Q: What does ωB97M-V//r2SCAN+rVV10 give for the reaction O-H* + TiBr4 → O-TiBr3* + HBr on a-SiO2 with a surface OH coverage of 4.1 per nm² (1.45 nm² supercell) (remark: r2SCAN+rVV10 missed its lab check on barriers; a higher saddle may lie on the way; a lower path may exist; one patch of a glass that a learned potential made; the slab has a lower form)?
A: The apparent barrier (transition state vs. separated reactants) is -0.17 eV.

Task: estimate the r2SCAN+rVV10 result for one Cl2 molecule in phosphosilicate glass with one P to eight Si (modelled as Si32P4O74) (at one cell's bottleneck, in a ring of 8 Si, 1 P and 9 O atoms, centred 2.17 Å from the nearest atom of the undisturbed glass, closest contact Cl to O 2.72 Å) (remark: not checked against measurements; the glass is a bond-switching model).
Answer: activation energy for permeation, from the gas phase to the top of the easiest path through the glass 1.13 eV, activation energy for diffusion, from the most stable site to the top of the easiest path through the glass 1.57 eV and zero-point energy correction to the permeation barrier 0.04 eV

Q: What does PBEsol ΔSCF on r2SCAN+rVV10 geometries give for a surface Hf atom (bonded to 5 O, and to 2 O of the adsorbate; 1.1 Å below the adsorbate-free surface's top heavy atom) beside reacted acetic acid (split into C2H3O (on Hf and O) and OH (on Hf)) on bare monoclinic HfO2(001) (coverage 0.95 per nm²) (remark: its lab check passed, but had no case like this; the surface is metastable, as it has a lower form; its calibration, in a metal, may not carry over; other products may be lower; less sure for a transition metal in a compound)?
A: The Hf 4f7/2 binding energy (referenced to the vacuum level of the adsorbate-free surface, calibrated to one measured line) is 21.90 eV.

Task: estimate the CCSD(T) with measured sublimation enthalpies result for the reaction Mo(N(CH3)2)4(g) + 8/3 SiH4(g) → Mo(s) + 8/3 SiH3N(CH3)2(g) + 2/3 N2(g) + 8/3 CH4(g).
Answer: reaction enthalpy at 298 K -4.87 eV

Task: estimate the r2SCAN+rVV10 result for a polar o-phase (Pca21) ZrO2 (001) film with 6 layers of metal ions and vacuum on both sides ([001] polar axis, NH groups replacing oxygen one for one, 2 per 27 Å² on each face, face polarity from the unrelaxed cut) (remark: not checked against measurements; the film left that phase as it relaxed, and what it became depends on the search; rough, as the bare film leaves this phase).
Answer: reaction energy relative to the bare film per O replaced by NH, with NH3 consumed and H2O released (negative if favorable) 1.026 eV

Q: What does RPBE at r2SCAN's lattice give for N on Si's site next to S on Si's site in diamond cubic Si in Fd-3m (charge +1, C3v symmetry, local vibrational mode: the only one, 2-fold degenerate)?
A: The harmonic vibrational frequency (64-site supercell, single k-point) is 663 cm-1.

Task: estimate the HSE06 result for the ruthenium interstitial in α-AlF3 (remark: a lower state may be missing; the carriers may be the host's own; a charge may not be stable; the guest may have taken a host atom's site; a further charge may be stable; this method missed its lab check).
Answer: q_max (stable charge states) 4 e

Q: What does r²SCAN give for W on In's site in InGaZnO4 in P2/m (with its cations ordered, in its lowest form at each charge) (remark: a doubtful state; its two charges lie on unlike sites or axes; not checked against measurements)?
A: The (3+/2+) charge transition level above the VBM is 1.21 eV, the linear pressure coefficient of ε(+3/+2) − E_VBM is -44 meV/GPa and the d(E_C − E_T)/dp, +3/+2 level is 64 meV/GPa.

Q: What does HSE06 on r2SCAN geometries give for a Zn atom (bonded to 4 O; 3.31 Å from the defect) at interstitial H (charge -1; as H on metal; nearest metals Zn at 1.8 Å, In at 1.9 Å, Ga at 2.7 Å, In at 3.2 Å and Ga at 3.2 Å) in a-InGaZnO (In:Ga:Zn = 1:3:2) (remark: such values missed their lab check; a learned potential made the glass; usually not the lowest form at this charge)?
A: The ⁶⁷Zn quadrupole coupling constant (C_Q) is 24.5 MHz.

Task: estimate the LC-ωPBE-D3(BJ)/SMD//B3LYP-D4 with no outer waters result for the aqueous-phase reaction [Ca(H2O)9]²⁺ + NH2OH → [Ca(NH2OH)(H2O)7]²⁺ + 2 H2O (ligand, in any protonation state: hydroxylamine) (remark: the same calculation in ωB97M-V/SMD missed its lab check; the method's mean absolute error on like measurements is 8.8 log units).
Answer: log10 of the association constant at 25 °C 2.1

Q: What does rev-vdW-DF2 on r2SCAN+rVV10 geometries give for single Na atom on freestanding pristine monolayer 1H-MoS2 (remark: not checked against measurements)?
A: The barrier to cross the sheet from its landing position is 7.98 eV.

Q: What does harmonic transition-state theory on optB88-vdW//rev-vdW-DF2 give for surface decomposition of WO2I* to WO2* + I* on the Si termination of tetragonal-phase WSi2(112) (remark: the same calculation in rev-vdW-DF2 missed its lab check on barriers; the surface itself rearranges)?
A: The common logarithm of the rate constant of the back reaction in s⁻¹ per site, at 300 °C and unit coverages is 11.1.

Q: What does HSE06 give for a complex of the hydrogen interstitial and the silicon vacancy in 4H-SiC (4H polytype, charge 0, spin 3/2, on the hexagonal site of Si, about C3v symmetry, nucleus: H with 1 C at 1.11 Å, part of the defect, 2.54 Å from the atom with the most spin) (remark: a state with opposed spins is lower; not HSE06's ground state)?
A: The eigenvalue of A(¹H) closest to zero is 0.46 MHz, the ¹H A-tensor principal component of second-largest magnitude is 0.46 MHz and the ¹H HFC A_zz (principal value of largest magnitude) is 8.63 MHz.

Task: estimate the PBEsol result for a Σ = 13 (510) symmetrical tilt boundary about [001] in b.c.c. tungsten (remark: not checked against measurements).
Answer: work of separation 6.09 J m-2

Q: What does transition-state theory on HSE06-D3(BJ)//r2SCAN+rVV10 give for 3-hexyne adsorbed on AlN(0001) with every outermost Al atom capped, 75% by NH2 and 25% by NH3 (1.00 nm² supercell) (remark: not checked against measurements; the polar slab has an unscreened field)?
A: The Arrhenius activation energy of molecular desorption at 250 °C is 0.44 eV, the base-10 logarithm of the rate constant for desorption of the intact molecule in s⁻¹ at 150 °C is 11.4 and the base-10 logarithm of the rate constant for desorption of the intact molecule in s⁻¹ at 250 °C is 12.5.

Task: estimate the r2SCAN+rVV10 result for the reaction Ru(tmm)(CO)3 → Ru(tmm)(CO)2* + CO (Ru(tmm)(CO)3 = tricarbonyl(trimethylenemethane)ruthenium) on amorphous Si3N4 with 4.3 NH2 and 4.3 NH per 100 Å² of surface (1.16 nm² supercell) (remark: one patch of a glass that a learned potential made; the slab has a lower form).
Answer: d_TS(Ru–N) of the bond formed in the reaction 2.79 Å, Ru–C separation at the saddle point for the bond that breaks 2.59 Å, lower bound on the imaginary frequency of the transition state 131 cm-1 and zero-point correction to the activation energy measured from the separated reactants -0.03 eV

Task: estimate the r²SCAN result for the Σ49 (9-14)[11-2] symmetric tilt grain boundary in fcc Cu (remark: not checked against measurements).
Answer: work of separation 2.82 J m-2

Task: estimate the rev-vdW-DF2//r2SCAN+rVV10 result for the reaction Si(nPr)Cl3 → SiC3H7Cl2* + Cl* (Si(nPr)Cl3 = trichloro(propyl)silane) on a-Al2O3 with a surface OH coverage of 7.2 per nm² (1.11 nm² supercell) (remark: not checked against measurements; one patch of a glass that a learned potential made; other bonds change too; the slab has a lower form).
Answer: ΔE_r for forming the adsorbed products from the non-interacting reactants, with the surface annealed -1.40 eV

Q: What does RPBE//r2SCAN+rVV10 give for the reaction HF(g) → F(surface) + 1/2 H2(g) on F-adsorbed InP(110) (θ = 1.4 F/nm², initially adsorbate-free surface) (1.47 nm² surface cell) (remark: r2SCAN+rVV10 missed its lab check on metals)?
A: The average ΔE of reaction over the coverage range from zero to the present coverage is -0.10 eV.

Q: What does r2SCAN+rVV10 give for wurtzite GaN alloyed with Ca and Ge at 16.7% and 16.7% of the cation sites, respectively (zero stress, one Ga32Ca8Ge8N48 SQS supercell, best unconstrained minimum-energy path found for switching 48 f.u.)?
A: The average volume per cation in the transition-state structure is 24.69 Å^3, the c/a at the transition state is 1.611 and the calculated energy band gap (at the transition state) is 1.23 eV.

Q: What does r2SCAN+rVV10 give for cation-codoped polar orthorhombic ZrO2 containing Ca (6.25% of cation sites) and W (6.25% of cation sites) (fully relaxed, single Zr28Ca2W2O64 SQS) (remark: not checked against measurements)?
A: The arithmetic mean of the Voigt and Reuss bulk moduli is 192 GPa and the shear modulus (Voigt–Reuss–Hill average) is 100 GPa.

Q: What does PBEsol with a finer k-mesh on r2SCAN+rVV10 geometries give for a zero-bias MIM junction of FE HfO2(111) (Pca2_1) with Ru(0001) on both sides (6 cation layers thick, hcp Ru strained to match the film, abrupt interfaces, single domain, polarization relative to cubic fluorite) (remark: the same calculation in r2SCAN+rVV10 missed its lab check; includes any change in the interface's bonding)?
A: The ferroelectric modulation of the electron barrier height (polarisation away from minus towards the electrode) is -0.18 eV.

Task: estimate the r2SCAN+rVV10 result for antipolar orthorhombic Pbca HfO2 with a cerium cation fraction of 6.25% (in-plane lattice fixed to the polar phase's (111) plane at -1% biaxial strain, most stable orientation of this phase, one Hf30Ce2O64 special quasirandom structure).
Answer: effective coordination number of Ce 6.8, mean bond length around Ce 2.252 Å, effective coordination number of Hf 6.9, mean bond length around Hf 2.131 Å, effective coordination number of O 3.4 and mean bond length around O 2.134 Å

Q: What does optB88-vdW//rev-vdW-DF2 give for the elementary step AlCl₃* → AlCl₂* + Cl* at the Al/Ni-terminated (110) surface of NiAl (remark: this method puts whole depositions too far uphill)?
A: The ΔE of reaction with adsorbates at infinite separation is 0.33 eV.